Compound & Symmetry & System & Theory & Remark & Result & measured \\
\hline
cadmium oxide (CdO) & P6_3/mmc, no. 194 & (0001) surface plane, d_slab = 4.7 Å & PET-OMat-S (machine-learned potential) & - & surface energy σ 0.45 J m⁻² & CdO (Fm-3m): mean surface energy = 0.5 J/m² (rough surface enthalpy from heat of dissolution of powder, heat of solution calorimetry) \\
CuC2NH2Br & P-1, no. 2 & free-standing 2D crystal, 2L & rVV10 & - & E_vac − E_CBM 3.89 eV & - \\
LaZnIn & P6_3mc, no. 186 & Ag replacing Zn, 1 out of 8 & LDA & doubtful: it includes the strain energy of another functional's geometry & substitution energy E_sub 0.31 eV & - \\
Co4Ni3 & Immm, no. 71 & (100) surface plane, d_slab = 6.1 Å & PBEsol & - & surface energy σ 2.83 J m⁻² & - \\
kesterite-type copper zinc germanium sulfide & - & Ni replacing Cu (site 2 of 2), doped with 25% nickel & r2SCAN & - & net spin magnetic moment per cell 1 μ_B; maximum spin magnetic moment on a single atom 0.846 μ_B & - \\
cubic Laves phase terbium dialuminide & - & Sn replacing Al, 1 out of 16 & PBEsol & - & unit cell dimension a 7.816 Å; average distance from the dopant site to its 6 nearest neighbors 2.848 Å; change in cell volume per atom 1.587 % & - \\
KNaC2 & Pnma & - & r2SCAN+D3(BJ)-ATM & - & conduction-band effective mass 1.32 m_e & - \\
Sc3Au2Cu & P-3m1, no. 164 & Hf replacing Sc (next to 4 Au and 4 Cu), doped with 16.7% hafnium & PBEsol & - & DOS within ~0.4 eV of EF 0.884 states/eV per atom & - \\
Ni7Sn8 & P2/m & neutral Sn interstitial, 30-atom cell, Ni-rich & SOGGA & doubtful: it includes the strain energy of another functional's geometry & E_f 2.17 eV & - \\
WMoNi2 & P4/mmm & Fe substituting for W, 1 in 8 & r2SCAN & - & substitution energy E_sub 0.04 eV & - \\
Cu8O7 & I-4m2, no. 119 & neutral O vacancy (site 5 of 5), 30-atom supercell & PBEsol & doubtful: it relaxed to a cell whose proportions differ from the given one's by over 8% & DOS within ~0.4 eV of EF 0.566 states/eV per atom; net spin magnetic moment per cell 0.000 μ_B; maximum spin magnetic moment on a single atom 0.000 μ_B & - \\
Ti3MoCo2Si3 & Amm2 & (010) surface, 5.4 Å film & PBEsol+SOC & doubtful: it includes the strain energy of another functional's geometry & surface energy σ 2.90 J m⁻² & - \\
TiMoAl2 & Imm2 & (010) surface, 8.4 Å film & HSE06 & - & calculated energy gap 0.00 eV & - \\
Rh2B & - & slab cut parallel to the (001) plane, ~8 Å thick & vdW-DF3-opt2 & - & work function φ 5.37 eV & - \\
NaCuMnSe2 & Cm & As substituting for Se (next to 1 Cu and 3 Mn), 1 in 12 & HSE06 & - & calculated widest DOS gap near the Fermi level EF 1.455 eV; calculated ε(lowest unoccupied) − ε(highest occupied) 0.000 eV; net spin magnetic moment per cell 1 μ_B; maximum spin magnetic moment on a single atom 4.387 μ_B & - \\
AgAl7 & R-3m, no. 166 & (11-20) surface plane, d_slab = 4.3 Å & LDA & doubtful: it includes the strain energy of another functional's geometry & surface energy σ 1.15 J m⁻² & - \\
GaAlNAs & P222_1, no. 17 & neutral As vacancy, relative to the pure elements, supercell of 32 atoms & r2SCAN+D3(BJ)-ATM & - & E_f 0.12 eV & - \\
LaVOSe2 & C2/m, no. 12 & Sn replacing vanadium (12-fold site), 1 out of 6 & r2SCAN & - & unit cell dimension a 11.97 Å; cell parameter along the b axis 3.898 Å; unit-cell parameter c 8.456 Å; average distance from the dopant site to its 2 nearest neighbors 2.143 Å; change in cell volume per atom 1.707 % & - \\
LaZnGa3 & P2_1/m, no. 11 & - & HSE06 & doubtful: it includes the strain energy of another functional's geometry & ΔEf -0.48 eV/atom & - \\
ReOF2 & C2/m, no. 12 & free-standing 2D crystal, 2L & PBEsol & doubtful & work function φ 6.99 eV & - \\
Ni6GaAl5 & Cmmm & (010) surface, 12.2 Å film & MACE-MPA-0 (machine-learned potential) & - & surface energy σ 1.53 J m⁻² & - \\
TaRhNiCu & I-4m2, no. 119 & Ru replacing Rh, doped with 12.5% ruthenium & HSE06 & - & DOS within ~0.4 eV of EF 0.357 states/eV per atom & - \\
σ-Ni2P2O7 & P21/c & neutral P vacancy, 44-atom cell & PBEsol & not the ground state; doubtful: the cell isn't fully relaxed & net spin magnetic moment per cell 17 μ_B; maximum spin magnetic moment on a single atom 1.642 μ_B & - \\
TaWS2Se2 & R3m, no. 160 & - & rVV10 & doubtful: the average over energy may be far from the value at the Fermi level itself, and can even change the other way & DOS within ~0.4 eV of EF 0.381 states/eV per atom & - \\
SnAg2InBi & P3m1, no. 156 & - & PBEsol & - & ΔEf 0.03 eV/atom & - \\
Ag2CuPO4 & P1 & neutral Cu vacancy, 32-atom cell & r2SCAN & - & maximum spin magnetic moment on a single atom 0.295 μ_B & - \\
NiBiF5 & C2/c, no. 15 & O replacing F (site 1 of 3), 1 out of 20 & DD-r2SCANH & not the ground state; doubtful & calculated widest DOS gap near the Fermi level EF 4.408 eV & - \\
Cd3Pb2Sn3S8 & Pmm2 & - & PBEsol & - & ΔEf -0.48 eV/atom & - \\
Hg2ZnSeTe2 & P3m1, no. 156 & neutral Se antisite on the Hg site (next to 4 Te), 24-atom supercell & HSE06 & - & calculated widest DOS gap near the Fermi level EF 0.405 eV; calculated ε(lowest unoccupied) − ε(highest occupied) 0.405 eV; net spin magnetic moment per cell 2 μ_B; maximum spin magnetic moment on a single atom 0.586 μ_B & - \\
Y8SbTe4Se3 & R-3m, no. 166 & neutral Y vacancy (next to 3 Se and 3 Te), 32-atom supercell & SOGGA11 & - & DOS within ~0.4 eV of EF 0.443 states/eV per atom & - \\
MoPd5 & Cmmm & neutral Mo vacancy, 36-atom cell, Mo-rich & PET-OMat-S (machine-learned potential) & - & E_f 1.14 eV & - \\
SrPdSb & P6_3/mmc, no. 194 & Sn replacing Sb, 1 out of 8 & r2SCAN+rVV10 & - & DOS within ~0.4 eV of EF 0.627 states/eV per atom & - \\